We ran r2SCAN+rVV10 on PbLa2Te4 (I-42d) and found that its volume per atom is 33 Å³ per atom.
When Ta₂Sr₃O₈ (C2/c) is calculated with r2SCAN, the volume per atom is 15 Å³ per atom.
When NbHf₈Te₇Se₃₂ (C2/m) is calculated with vdW-DF-cx, the volume per atom is 26 Å³ per atom.
When Sc2OsZn (P4/mmm) is calculated with r2SCAN+rVV10, the volume per atom is 17 Å³ per atom.
We ran r2SCANh on YGa31O48 (P1) and found that its volume per atom is 9 Å³ per atom.
We ran r2SCAN on SnAu₂Na₃ (Fmm2) and found that its volume per atom is 23 Å³ per atom.
We ran r2SCAN on Sn₄La₃Na₄ (Immm) (spin polarisation off) and found that its volume per atom is 29 Å³ per atom.
We ran r2SCAN on TiP₄O₁₂ (Pbcn) (spin polarisation off) and found that its volume per atom is 13 Å³ per atom.